Calculated properties

compound & space group & method & remark & ΔH$_{f}$ [eV/atom] \\
\hline
CaRu2C2 & Fddd & r2SCAN & - & -0.18 \\
TiMoN2 & I41/amd & HSE06 & doubtful: it includes the strain energy of another functional's geometry & -0.92 \\